With r2SCAN+rVV10, we obtain for a surface Al atom (bonded to 9 Al, and to Cl and Mo of the adsorbate; 0.1 Å above the adsorbate-free surface's top heavy atom) beside the adsorbed product of the step MoOCl4 → MoOCl3* + Cl* on bare Al(111) (coverage 0.91 per nm²) (remark: the product may have lower forms) a length of the shortest aluminum–aluminum bond of 2.72 Å, a maximum bond distance r$_{max}$(Al–Al) of 2.99 Å, a surface–adsorbate Al–Cl bond length of 2.57 Å and a surface–adsorbate Al–Mo bond length of 2.98 Å.
With r2SCAN+rVV10, we obtain for a vacancy of O at the head-to-tail 90° domain wall on (101) in tetragonal PbTiO3 (one defect per 89 Å² of domain wall, in charge state +2, at reduced coordinates (0, 0.5, 0.5) of the nonpolar parent cell) (remark: not checked against measurements; a lower bound) a domain-wall motion barrier without the defect, for the same wall area of 0.043 eV.
With rev-vdW-DF2, we obtain for Ru(tmm)(CO)3 adsorbed on Ru/Si-terminated CsCl-type RuSi(110) (tmm: trimethylenemethane) (remark: this method missed its lab check on binding energies) an adsorption Gibbs free energy ΔG$_{ads}$(T, p) at T = 200 °C and p = 10 Pa, harmonic approximation of 0.79 eV, an adsorption Gibbs free energy ΔG$_{ads}$(T, p) at T = 300 °C and p = 10 Pa, harmonic approximation of 1.04 eV and an adsorption Gibbs free energy ΔG$_{ads}$(T, p) at T = 400 °C and p = 10 Pa, harmonic approximation of 1.29 eV.
Calculations on an H atom (neighbours Ga at 1.65 Å (which has 3 O), Zn at 1.72 Å (3 O); nearest O at 2.75 and 2.85 Å) at an O vacancy holding one H (charge 0; as H on metal; the missing O was bonded to 1 Ga and 2 Zn; nearest metals Ga at 1.7 Å, Zn at 2.1 Å, In at 2.6 Å, Zn at 3.0 Å and Zn at 3.4 Å) in InGaZnO$_{4}$ in the amorphous phase with HSE06 on r2SCAN geometries (remark: a learned potential made the glass; this form is never the stable one in HSE06) yield an integrated s spin density within the atom's PAW sphere of 0.007 electrons.
With r2SCAN, we obtain for Cl solute atom at a CSL interface of Rh(111) and Ti(0001) (substituting on the most compressed Rh site, one solute atom per 1.00 nm², matched at 16:13 surface cells, rotated by 13.9°, Ti strained by 1.6% and 1.6%) (remark: not checked against measurements; an idealized interface, with no sites tried inside the Ti; a lower, rearranged form isn't counted) an E$_{seg}$ relative to a substitutional site in bulk Rh (negative if bound) of -0.57 eV.
Calculations on the reaction Si-OH + HF → Si-F + H2O of one molecule with one Si-OH bond in OH-containing amorphous SiO$_{2}$ (OH/Si molar ratio 1/6, cell composition Si$_{36}$O$_{75}$H$_{6}$) (for one reaction site picked to give a low-energy transition state, where O joining 1 H and 1 Si at 122° is displaced from Si bonded to 4 O, breaking a 1.62 Å bond) with transition-state theory on r2SCAN+rVV10 (remark: not checked against measurements; the glass is a bond-switching model; the highest of 2 saddles; counted from a lower form of the glass; no tunnelling or back reaction) yield a log10(r/s⁻¹) for the per-bond rate r at 400 °C and an equilibrium gas pressure of 1 bar of 2.0 and a log10(r/s⁻¹) for the per-bond rate r at 900 °C and an equilibrium gas pressure of 1 bar of 3.3.
With harmonic transition-state theory on RPBE//rev-vdW-DF2, we obtain for RuCl(CO)$_{3}$(a) + AlH$_{3}$Cl(a) → RuHCl(CO)$_{3}$(a) + AlH$_{2}$Cl(a) on a Ru(0001) surface (remark: only an estimate, as no saddle converged) a log10(k$_{f}$/s⁻¹) at 200 °C, per site at unit coverages of 3.0, a log10(k$_{f}$/s⁻¹) at 300 °C, per site at unit coverages of 4.9 and a log10(k$_{f}$/s⁻¹) at 400 °C, per site at unit coverages of 6.1.
With r2SCAN+rVV10, we obtain for SiH(NMe2)3 adsorbed on fluorinated monoclinic HfO2(-111), with 18.3 F per nm² (coverage 0.76 per nm², intact) (remark: not checked against measurements; the surface is metastable, as it has a lower form; a bond of the surface opens) an adsorbate binding energy E$_{b}$ (more negative = stronger binding) of -1.62 eV.
Calculations on the aqueous cleavage of the Si-O bond of Si(OH)-O at a corner of the cube Si8O12, whose other corners bear H (a cluster model of SiO2) by F⁻ (3 extra explicit H2O, [etchant] = 1 M, associative pathway) with ωB97M-V/C-PCM//B3LYP-D4 (remark: this method missed its lab check; the change with temperature is unreliable; B3LYP-D4 and ωB97M-V disagree, so the saddle may be misplaced) yield a log10 k (Eyring, per bond, k in s⁻¹, 80 °C, 1 M etchant) of -5.2.
Calculations on the germanium–vacancy complex (Ge$_{\mathrm{Si}}$–V$_{\mathrm{C}}$) in 4H-CSi (4H polytype, charge +1, spin 1/2, on the hexagonal site of Si and the quasi-cubic site of C, about Cs symmetry, nucleus: Si with 3 C at 1.84 to 1.89 Å, 3.27 Å from the atom with the most spin) with PBEsol on HSE06 geometries yield a site spin magnetisation (Voronoi-cell integration) of 0.114 electrons.
Calculations on the HfF$_{4}$/amorphous SiO$_{2}$ adsorption system, dried surface with strained, exposed silicon and 1.4 free OH per nm² (coverage 0.69 per nm², reacted: split into HfF2 (on O) and 2 × F (on Si), 2 Hf-F bonds opened) with ωB97M-V//r2SCAN+rVV10 (remark: the same calculation in r2SCAN+rVV10 missed its lab check; one small patch, and a learned potential made the glass; the surface is metastable, as it has a lower form; other products may be lower) yield a reactive adsorption energy from the gas (negative if exothermic) of -4.67 eV.
Calculations on the reaction MoO2Cl2 → MoO2Cl* + Cl* at a full inhibitor layer of hexafluoroacetylacetone (enol) (bound by Hhfac → C5HO2F6* + ½ H2; 2.6 per nm²) on bare Mo(110) (1.54 nm² cell, gas at 10 Pa) with transition-state theory on optB88-vdW//r2SCAN+rVV10 (remark: not checked against measurements; from a constrained structure, not a true saddle; other bonds change too; the top may be a constrained point on the way into the layer; with estimated vibrations) yield a lg(r$_{net}$ / s⁻¹) per site, competing pathways excluded, T = 250 °C of -18.8, a lg(r$_{net}$ / s⁻¹) per site, competing pathways excluded, T = 400 °C of -14.8 and a lg(r$_{net}$ / s⁻¹) per site, competing pathways excluded, T = 550 °C of -12.2.
Calculations on an In atom (bonded to 5 O; 2.57 Å from the defect) at an O vacancy (charge 0; the missing O was bonded to 3 In; nearest metals In at 1.7 Å, In at 1.9 Å, In at 2.6 Å, Ga at 3.4 Å and Ga at 3.5 Å) in amorphous In-Ga oxide (In:Ga = 1:1) with LAK on r2SCAN geometries (remark: such values missed their lab check, which had only other elements; a learned potential made the glass) yield a ¹¹⁵In NMR quadrupolar coupling parameter C_Q of 242 MHz.
With LC-ωPBE-D3(BJ)/SMD//B3LYP-D4, we obtain for hydrolytic cleavage of the silicon–germanium bond of the SiGe model compound SiH$_{2}$(GeH$_{3}$)-GeH$_{3}$ by H2O in an aqueous medium (associative pathway in pure water, 3 extra explicit H2O) (remark: this method missed its lab check; in ωB97M-V/SMD it lies below a neighboring minimum, so is no barrier from that side) a ΔG(separated reactants → TS1) for Si-O formation with 2 H transfers at 25 °C of 116.6 kJ mol⁻¹.
Calculations on the aqueous cleavage of the Ge-H bond of GeH(GeH3)2-H (a cluster model of germanium) by OH⁻ (no further explicit waters, etchant at 1 mol/L, direct path with no adduct) with ωB97M-V/SMD//B3LYP-D4 (remark: this method missed its lab check; rough, as its top isn't a saddle; with so few waters the separated reactants lie too high, so the etchant seems too reactive; ωB97M-V's barriers for Ge and SiGe are far above those from measured etch rates) yield a gas-phase electronic energy term in the Gibbs free energy barrier ΔG‡ at 25 °C of -51.0 kJ mol⁻¹, a solvation part of ΔG$_{act}$ (continuum model, T = 25 °C) of 105.8 kJ mol⁻¹, a zero-point energy contribution to the Gibbs free energy of activation at 25 °C of -3.4 kJ mol⁻¹, a thermal enthalpy contribution to ΔG‡ at 25 °C of -0.2 kJ mol⁻¹ and a −TΔ‡S (25 °C) of 28.7 kJ mol⁻¹.
With optB86b-vdW on r2SCAN geometries, we obtain for aluminum at the ruthenium position (Al$_{\mathrm{Ru}}$) in RuTi (space group Pm$\bar{3}$m, cubic) (rich conditions defined by equilibrium with the elemental solids or by vacancy formation energies falling to zero, other intermetallic or compound phases disregarded) (remark: not checked against measurements) an Al impurity formation energy in the Ru-rich limit, referenced to bulk Al of 0.98 eV and an Al impurity formation energy in the Ti-rich limit, referenced to bulk Al of -0.55 eV.
With CCSD(T)//ωB97X-D3(BJ), we obtain for ion-pair production in the gas phase (e + RhH(CO)$_{3}$ → CO⁺ + RhH(CO)$_{2}$⁻ + e) (remark: not checked against measurements) a thermochemical onset at 0 K of 14.19 eV.
With transition-state theory on optB88-vdW//r2SCAN+rVV10 (no better than guessing on published processes), we obtain for the initial uptake of bis(ethylcyclopentadienyl)ruthenium after the inhibitor 3-hexyne (100 Pa; a full layer wherever it stays) on clean Ru(0001) compared with amorphous TiO$_{2}$ with an OH density of 4.1 nm⁻² (precursor pressure of 10 Pa) (remark: r2SCAN+rVV10 missed its lab check on sticking probabilities; first steps on ideal surfaces, not a film's selectivity; one patch of a glass that a learned potential made; the limits are for a further step that takes 1 s or no time; this approach missed its lab check on selectivity; uptake on Ru(0001) is rough; uptake on TiO2 is rough) a log10 uptake-rate ratio, Ru(0001) over TiO$_{2}$, at 150 °C (lower bound) of -17.2 and an upper limit of log10 of the uptake rate on Ru(0001) over that on TiO$_{2}$ at 150 °C of -5.8.
With r2SCAN on rescaled PBEsol geometries, we obtain for a freestanding nanowire (growth direction [0001], diameter 0.45 nm) of Co (space group P6$_{3}$/mmc, hexagonal) (periodic cell of 6 atoms, current parallel to the wire, at 300 K) (remark: not checked against measurements; a lower magnetic state may have been missed) a ballistic conductance of 3.02 G₀, an area-normalized ballistic conductance of 1.47 ×10¹⁵ S/m², an area-normalized ballistic conductance relative to bulk of 1.08, a CRTA conductivity divided by the bulk value at identical τ of 1.69 and a majority-spin ballistic conductance fraction G$_{maj}$/(G$_{maj}$ + G$_{min}$) of 50 %.
Calculations on a Si atom (bonded to O and 3 C) of intact adsorbed SiMe3(OMe) on clean Cu(111) (areal coverage of 1.14 per square nanometer) with r2SCAN ΔSCF on r2SCAN+rVV10 geometries (remark: not checked against measurements; the hole is probably overscreened in this small cell) yield a core-level Si 2p3/2 binding-energy shift (relative to Si bonded to O and 3 C in gaseous SiMe3(OMe), after adding the adsorbate-free surface's work function) of -0.24 eV and a final-state (screening) part of the Si 2p3/2 shift (relative to Si bonded to O and 3 C in gaseous SiMe3(OMe), after adding the adsorbate-free surface's work function) of -1.58 eV.
With r2SCAN+rVV10, we obtain for Me2AlCl on bare InP(110) (0.68 intact molecules per nm²) (remark: this method missed its lab check) an E(adsorbate/surface) − E(surface) − ½E([AlMe2Cl]2) of -1.15 eV.
Calculations on gaseous Hf(SiCl3)Cl3 (name: trichloro(trichlorosilyl)hafnium) with r2SCAN-D4//ωB97X-D3(BJ) (remark: not checked against measurements) yield a vertical IP of 9.53 eV, an adiabatic ionisation potential (AIP) for forming the rearranged cation of 8.44 eV, a vertical first electron affinity of 1.54 eV, an electron affinity E(optimized neutral) − E(optimized anion) of 1.97 eV and a negative-ion vertical detachment energy of 2.58 eV.
With optB88-vdW//rev-vdW-DF2, we obtain for H transfer from adsorbed cyclo[CH$_{2}$CH$_{2}$CH$_{2}$CH$_{2}$CH$_{2}$CH$_{2}$CHCH] to the Si-terminated PtSi(011) surface (indexed with b < a < c) to form adsorbed cyclo[CH$_{2}$CH$_{2}$CH$_{2}$CHCH$_{2}$CH$_{2}$CHCH] (remark: the same calculation in rev-vdW-DF2 missed its lab check) an energy barrier for the surface reaction from the adsorbed initial state of 2.33 eV and an apparent activation energy relative to the gas-phase reactant of 0.42 eV.
With r2SCAN-D4//ωB97X-D3(BJ), we obtain for the gas-phase ion-pair formation e⁻ + SiH2Br2 → SiHBr2⁺ + H⁻ + e⁻ (remark: not checked against measurements) a thermochemical onset at 0 K of 10.66 eV.
With r2SCAN + harmonic transition-state theory, we obtain for an O vacancy near the interface of amorphous Al2O3 on amorphous InGa3Zn2O8 (6.7 Å into the amorphous InGa3Zn2O8 from interface 2, total charge +2, reaction: H in the O vacancy + H on a nearby anion → the vacancy + H2) (remark: one path at one site in one model; only H's modes are counted; no tunnelling; not checked against measurements) a hydrogen/deuterium rate ratio of the back reaction at 125 °C of 2.1 and a hydrogen/deuterium rate ratio of the back reaction at 400 °C of 2.0.
Calculations on an isolated system of one neutral molybdenum atom and one neutral gold atom (lowest electronic state found, head-on collision, vs. center-of-mass energy) with scalar-relativistic LDA (remark: not checked against measurements) yield a turning-point distance for a collision energy of 1 eV of 1.905 Å, a turning-point distance for a collision energy of 3 eV of 1.830 Å, a turning-point distance for a collision energy of 10 eV of 1.669 Å, a turning-point distance for a collision energy of 30 eV of 1.459 Å, a turning-point distance for a collision energy of 100 eV of 1.198 Å and a turning-point distance for a collision energy of 300 eV of 0.966 Å.
With transition-state theory on optB88-vdW//r2SCAN+rVV10, we obtain for the reaction [C6H6N]* + Ru(EtCp)2 → EtCp* + [C6H6N]Ru(EtCp) (Ru(EtCp)2 = bis(ethylcyclopentadienyl)ruthenium) at a full inhibitor layer of aniline (bound by aniline + OH* → C6H6N* + H2O; 4.2 per nm²), less one molecule per cell, on Cu$_{2}$O(100) with bridging OH at an areal density of 5.6/nm², standing in for copper's native oxide (10 Pa gas pressure, 1.43 nm² cell) (remark: not checked against measurements; a surface atom is drawn up, over an unknown barrier; from a constrained structure, not a true saddle; with estimated vibrations) a log10(k/s⁻¹) from the adsorbed state at 250 °C of -33.1.
Calculations on an H atom (neighbours Zn at 1.76 Å (which has 4 O), Zn at 1.81 Å (3 O), Zn at 2.11 Å (4 O); nearest O at 2.32 and 2.52 Å) with the most spin in its sphere at interstitial H (charge 0; as H on metal; nearest metals Zn at 1.8 Å, Zn at 1.8 Å, Zn at 2.1 Å, Zn at 2.4 Å and Ga at 3.0 Å) in amorphous oxide with a metal composition of In:Ga:Zn = 1:3:6 with LAK on r2SCAN geometries (remark: a learned potential made the glass; the structure isn't a minimum in HSE06; this form is never the stable one in HSE06) yield a ¹H isotropic hyperfine parameter a of 550 MHz, a smallest-magnitude principal value of the ¹H hyperfine tensor of 548 MHz, a second-strongest principal hyperfine coupling to the hydrogen-1 nucleus of 550 MHz and a principal value of A(¹H) with the largest magnitude of 552 MHz.
Calculations on an isolated system of one neutral nitrogen atom and one neutral aluminum atom (state: lowest found, energy reference: free atoms) with scalar-relativistic r2SCAN (remark: not checked against measurements) yield an interatomic potential at 0.3 Å of 979.6 eV, an interatomic potential at 0.35 Å of 679.5 eV, an interatomic potential at 0.4 Å of 480.1 eV, an interatomic potential at 0.45 Å of 345.8 eV, an interatomic potential at 0.5 Å of 254.0 eV and an interatomic potential at 0.6 Å of 145.1 eV.
Calculations on bare monoclinic ZrO2(001) with r2SCAN on r2SCAN+rVV10 geometries (remark: the surface is metastable, as it has a lower form) yield an out-of-plane electronic dielectric constant at the center of a thin slab of 4.4.
With r2SCAN-D4//ωB97X-D3(BJ), we obtain for the gas-phase ion-pair formation e⁻ + Si(OH)(OMe)3 → Si(OMe)3⁺ + OH⁻ + e⁻ (remark: not checked against measurements) a thermochemical onset at 0 K of 10.22 eV.
With r2SCAN ΔSCF, we obtain for the osmium interstitial (Os$_{\mathrm{i}}$) in Si (charge +2, atom: Si with 4 Si at 2.34 to 2.40 Å and 1 Os at 2.44 Å, 2.4 Å from the defect) (remark: such values missed their lab check; one k-point can split like atoms by about 0.3 eV; the frozen core may make Si's shifts 10 to 20% too large) an initial-state contribution to the Si 2p core-level shift relative to the perfect crystal of 1.24 eV.